Simulation summary

With r2SCAN+rVV10, we obtain for SnInScCl6 (space group P312) an E_f of -1.7 eV per atom.
With DFT-r2SCAN, we obtain for Mn3ZrP2 (space group C2/m) an E_f of -0.8 eV per atom.
With DFT-r2SCAN, we obtain for WNb3Zr2 (space group R-3m) an E_f of 0.0 eV per atom.
With DFT-r2SCAN, we obtain for Mg3H5F (space group P2/m) an E_f of -0.8 eV per atom.
With DFT-r2SCAN, we obtain for Np3Se5 (space group Pnma) an E_f of -1.9 eV per atom.
With DFT-r2SCAN, we obtain for ordered Sr0.5Ca1.5Cu (space group C2/m) an E_f of -0.1 eV per atom.
With r2SCAN+U, we obtain for FeNi4Li5O10 (space group C2/m) an E_f of -1.6 eV per atom.
With DFT-r2SCAN, we obtain for ordered Mg0.75Zn0.25Rh (space group R-3m) an E_f of -0.5 eV per atom.
With DFT-r2SCAN, we obtain for NaLi4F6 (space group Cmcm) an E_f of -2.8 eV per atom.
Calculations on TiRu4Sn3 (space group I4/mmm) with DFT-r2SCAN yield an E_f of -0.3 eV per atom.
With DFT-r2SCAN, we obtain for In5Ru6Ta (space group Cmmm) an E_f of -0.1 eV per atom.
Calculations on Ag2Sr2Ge (space group C2/m) with DFT-r2SCAN yield an E_f of -0.4 eV per atom.
With DFT-r2SCAN, we obtain for SnRh3LaB (space group Cmcm) an E_f of -0.7 eV per atom.
With DFT-r2SCAN, we obtain for AgPd3Sb8 (space group R-3) an E_f of -0.2 eV per atom.
With r2SCAN+U, we obtain for VRaLiF6 (space group C2) an E_f of -3.5 eV per atom.
Calculations on ZrScSb (space group I4/mmm) with DFT-r2SCAN yield an E_f of -0.8 eV per atom.